{"formula": "B2 BeCo", "xc": "rSCAN", "magnetic moment per atom [μB/atom]": 0.2}